Compound, Space group, Case, Theory, Result
Au2GeTe3, Cmc21, fixed Au2SiTe3 cell, HSE06+D3(BJ), calculated E_g 0.61 eV
LiIrTe2, P-3m1, +2.25% shear strain between [11-20] and [1-100], BEEF-vdW, strain energy 1.680 meV atom⁻¹; shearing stress (τ) 1.073 GPa